First-principles data

* BiAs (R3m), (112̄0)-oriented surface, 12.6 Å thick: PBE VBM depth below vacuum 4.49 eV
* Sb₂Te₃ (Pnma), 2D form, 2 layers thick: r²SCAN+D3(BJ) CBM depth below vacuum 4.04 eV